Calculated properties

| Compound | Space group | System | Method | Remark | Result |
|---|---|---|---|---|---|
| ZnInGaO4 | R3m | Hf on Zn's site, ordered model, charge +2 | DFT-HSE06 | its small supercell probably lowers the symmetry | Hf-O bond length (3 nearest O atoms) 1.97 Å; Hf–O bond-stretching stiffness for each of the 3 O atoms closest to Hf 16.4 eV/Å²; 4th shortest Hf–O interatomic distance 1.98 Å; Hf–O stretching force constant for the 4th nearest O atom 13.6 eV/Å²; 5th shortest Hf–O interatomic distance 2.30 Å; Hf–O stretching force constant for the 5th nearest O atom 0.7 eV/Å² |
| wurtzite ZnO | P63mc | Hf on Zn's site, charge +2 | DFT-PBEsol | - | Hf-O bond length (4 nearest O atoms) 1.96 Å; Hf–O bond-stretching stiffness for each of the 4 O atoms closest to Hf 17.1 eV/Å² |
| β-Ga2O3 | - | point defect Hf_Ga, defect with net charge +1 on a six-coordinate (octahedral) Ga site | DFT-r2SCAN | - | Hf-O bond length (2 nearest O atoms) 2.01 Å; Hf–O bond-stretching stiffness for each of the 2 O atoms closest to Hf 11.6 eV/Å²; interatomic distance r(Hf–O) to the 3rd closest O atom 2.02 Å; k_stretch(Hf–O) for the 3rd nearest O 10.3 eV/Å²; 4th shortest Hf–O interatomic distance 2.10 Å; Hf–O stretching force constant for the 4th nearest O atom 6.1 eV/Å² |
| rutile GeO2 | - | point defect Hf_Ge, charge-neutral | DFT-HSE06 | - | Hf-O bond length (4 nearest O atoms) 2.02 Å; Hf–O bond-stretching stiffness for each of the 4 O atoms closest to Hf 10.8 eV/Å²; interatomic distance r between Hf and its 5th–6th closest O atoms 2.02 Å; radial spring constant between hafnium and the 5th to 6th closest oxygen atoms 9.5 eV/Å² |
| bixbyite In2O3 | - | point defect Hf_In, indium site of C2 point symmetry, defect with charge +1 e | DFT-HSE06 | - | Hf-O bond length (2 nearest O atoms) 2.05 Å; Hf–O bond-stretching stiffness for each of the 2 O atoms closest to Hf 7.2 eV/Å²; distance from Hf to each of its 3rd to 4th closest O neighbors 2.08 Å; Hf–O stretching force constant for the 3rd to 4th nearest O atoms 6.6 eV/Å²; interatomic distance r between Hf and its 5th–6th closest O atoms 2.16 Å; radial spring constant between hafnium and the 5th to 6th closest oxygen atoms 3.3 eV/Å² |